First-principles data

h-boron nitride, vacancy–carbon defect pair ($\mathrm{Vac_{B}}$–$\mathrm{C_{B}}$), at the measured lattice, charge -1, spin 1/2, about Cs symmetry, nucleus: B with 3 N at 1.39 to 1.47 Å, 1.39 Å from the atom with the most spin by DD-PBE0 on HSE06 geometries => a$_{iso}$(¹¹B) -8.85 MHz, ¹¹B anisotropic hyperfine constant b (A∥ = a + 2b) 3.40 MHz, ¹¹B quadrupolar coupling constant C$_Q$ 3.65 MHz, integrated spin magnetization in the atom's Voronoi volume -0.004 electrons
diamond (carbon), carbon–boron defect pair ($\mathrm{C_{i}}$–$\mathrm{B_{C}}$), charge 0, spin 1/2, about Cs symmetry, nucleus: B with 5 C at 1.54 to 1.89 Å, part of the defect, 1.54 Å from the atom with the most spin by PBEsol on HSE06 geometries => a$_{iso}$(¹¹B) -11.4 MHz, ¹¹B anisotropic hyperfine constant b (A∥ = a + 2b) 1.85 MHz, ¹¹B quadrupolar coupling constant C$_Q$ 1.71 MHz, integrated spin magnetization in the atom's Voronoi volume 0.013 electrons